DFT results

Calculations on Mo(C6H6)2(ads) → Mo(C6H6)(ads) + C6H6(ads) on Mo(111) with RPBE//rev-vdW-DF2 (remark: the path may rise further; only an estimate, as no saddle converged) yield a transition-state energy referenced to the vapour-phase reactant of 1.83 eV. With RPBE//rev-vdW-DF2, we obtain for the reaction Ru(dmpd)2* → Ru(CH3C(CH2)CC(CH2)CH3)(dmpd)* + H* on Ru(10-11) (dmpd: 2,4-dimethylpentadienyl) (remark: the barrier may be far too high, as the path may not begin at the reactant's lowest pose) a transition-state energy referenced to the vapour-phase reactant of 1.61 eV. With rev-vdW-DF2, we obtain for HCOOH(ads) → CHOH(ads) + O(ads) on acetylacetonate-covered Ir(111) (3.1 ligands/nm²) (1.61 nm² cell, acac: acetylacetonate) (remark: this method missed its lab check on clean surfaces' barriers; the layer has a lower arrangement that the search missed; counts from the reactant's rearranged layer; the top may be too high, as its layer is in a higher form than the reactant's; the search may have missed a lower arrangement of the layer) a transition-state energy referenced to the vapour-phase reactant of 1.09 eV.